Simulation summary

sulfur substituting for silicon with added hydrogen close to the interface between SiO2 and Si(001), 4.0 Å into the Si from interface 1 / HSE06 hybrid DFT (remark: one site in one model; one charge is only metastable; this method missed its lab check) / transition level above valence band of Si (+1/0): 1.16 eV / transition level above valence band of Si (0/-1): 1.21 eV